DFT results

the Σ3 (111)[1-10] symmetric tilt grain boundary in fluorite CoSi2, pulled along its normal at 0 K with the lateral lattice held, 30-site bicrystal 3.8 Å across at its narrowest with boundaries 15 Å apart by RPBE (remark: not checked against measurements; a lower structure of the boundary may exist; the cell has a further fault beside this boundary) => change in ideal tensile strength relative to the perfect crystal pulled the same way in its primitive cell -22.3 %
AlN, Cr dopant on an Al site, charge -1, spin 2, about C3v symmetry, nucleus: N with 4 Al at 1.87 to 1.90 Å, 4.8 Å from the atom with the most spin, mean of 6 alike by HSE => smallest-magnitude principal value of the ¹⁴N hyperfine tensor 0.32 MHz, intermediate-magnitude principal value of the ¹⁴N hyperfine tensor 0.33 MHz, principal ¹⁴N hyperfine coupling constant of largest magnitude 0.57 MHz, core polarisation term of the ¹⁴N isotropic HFCC -0.03 MHz
added W atom in a-SiO2, mean over the most stable site of each cell by DD-PBE0 on r²SCAN geometries (remark: not checked against measurements; a learned potential made the glass; this method may prefer other sites) => charge-state transition level (2+/3+) referenced to the VBM 3.45 eV, charge-state transition level (+/2+) referenced to the VBM 5.19 eV, charge-state transition level (0/+) referenced to the VBM 6.09 eV
CH3OH* dissociation to CH3O* + H* at the (100) surface of iridium by harmonic transition-state theory on RPBE//rev-vdW-DF2 => log10 kf(200 °C) in s⁻¹ 7.1, log10 kf(300 °C) in s⁻¹ 8.1, log10 kf(400 °C) in s⁻¹ 8.7, log10 of the reverse rate constant in s⁻¹ at 300 °C, per site at unit coverages 5.5, log10 γ at 300 °C, γ = reaction probability per gas-surface collision -7.5